DFT results

According to GGA-PBEsol, Ba4SnSiO8 in Pm, #6 (remark: doubtful) has a hole mass (harmonic mean over directions) of 4.314 m_e. At the HLE17 level, K2YSbTe4 in P2/m, #10 (remark: doubtful) shows a hole mass (harmonic mean over directions) of 0.686 m_e. According to LDA, HfZrGe2O8 in I-4 has a hole mass (harmonic mean over directions) of 3.378 m_e, a shear modulus (Hill average) of 98.65 GPa, a Young's modulus (Hill average) of 261.4 GPa, a highest zone-centre vibration of the computed cell of 804.4 cm⁻¹, an energy of mixing from ZrGeO4 and HfGeO4 in the I41/a structure of 0.136 meV/atom and a Poisson's ratio (Hill average) of 0.325. According to GGA-PBEsol, SrAl2HfO6 in R3, #146 (remark: doubtful) has a hole mass (harmonic mean over directions) of 1.679 m_e. According to rVV10, LiScNiPb in F-43m, #216 has a hole mass (harmonic mean over directions) of 0.343 m_e, a shear modulus (Hill average) of 47.81 GPa, a Young's modulus (Hill average) of 119.5 GPa, an elastic constant C11 of 123.5 GPa and an elastic constant C12 of 57.51 GPa. At the r²SCAN level, InAl2GaAsSb3 in Pm shows a hole mass (harmonic mean over directions) of 0.130 m_e, a highest zone-centre vibration of the computed cell of 326.2 cm⁻¹ and an energy of mixing from InAl3AsSb3 and InGa3AsSb3 in the Pm structure of -9.168 meV/atom. At the r²SCAN+rVV10+SOC level, CsRbCu4V2S8 in Pm, #6 (remark: doubtful) shows a hole mass (harmonic mean over directions) of 1.239 m_e. At the LDA level, Ba2TlSbO6 in I4/m, #87 shows a hole mass (harmonic mean over directions) of 1.354 m_e. At the TASK level, BeCN2 in I-4m2 (remark: doubtful) shows a hole mass (harmonic mean over directions) of 0.824 m_e. At the GGA-PBEsol level, Ga2Al4PNAs4 in Cm, #8 (remark: doubtful: the gap is so narrow that the bands may be inverted) shows a hole mass (harmonic mean over directions) of 0.161 m_e. According to r²SCAN, Hg2Zn3SSe4 in R3m, #160 has a hole mass (harmonic mean over directions) of 0.204 m_e. According to GGA-PBEsol, Cs3SO4F in P-43m, #215 (remark: doubtful) has a hole mass (harmonic mean over directions) of 2.588 m_e. At the rVV10 level, Hf2H4Se3S in Cm, #8 (remark: doubtful) shows a hole mass (harmonic mean over directions) of 0.293 m_e. At the r²SCAN level, Cs2PdSe2 in Immm, #71 shows a hole mass (harmonic mean over directions) of 1.206 m_e. At the GGA-PBEsol level, NaLiSnO3 in C2, #5 (remark: doubtful) shows a hole mass (harmonic mean over directions) of 2.613 m_e. At the r²SCAN level, Bi3O4Br in P4/mmm shows a hole mass (harmonic mean over directions) of 3.062 m_e and a median energy of the optical transitions of 6.313 eV. At the MGGAC level, B3GaN4 in P3m1, #156 shows a hole mass (harmonic mean over directions) of 0.870 m_e. At the r²SCAN level, CsZnSb in P63/mmc, #194 shows a hole mass (harmonic mean over directions) of 0.114 m_e. According to GGA-PBEsol, BaSr2La4O9 in R3, #146 (remark: doubtful) has a hole mass (harmonic mean over directions) of 1.858 m_e. At the GGA-PBEsol level, RaNaSF in P4/nmm, #129 shows a hole mass (harmonic mean over directions) of 1.005 m_e, a shear modulus (Hill average) of 21.16 GPa, a Young's modulus (Hill average) of 54.12 GPa, an elastic constant C11 of 79.48 GPa and an elastic constant C12 of 18.27 GPa. At the r²SCAN+D3(BJ) level, TeAsF in P3m1, #156 shows a hole mass (harmonic mean over directions) of 0.544 m_e. According to PBEsol+U, Zn2PBr in I-42d, #122 has a hole mass (harmonic mean over directions) of 0.786 m_e. At the SOGGA11 level, BaAlGaSiSe6 in P1 (remark: doubtful) shows a hole mass (harmonic mean over directions) of 1.032 m_e. At the GGA-PBEsol level, SiCO4 in C2221, #20 shows a hole mass (harmonic mean over directions) of 1.932 m_e, a shear modulus (Hill average) of 63.10 GPa, a Young's modulus (Hill average) of 135.3 GPa, a highest zone-centre vibration of the computed cell of 1207 cm⁻¹, an energy of mixing from SiO2 and CO2 in the P41212 structure of 13.66 meV/atom and a Poisson's ratio (Hill average) of 0.072.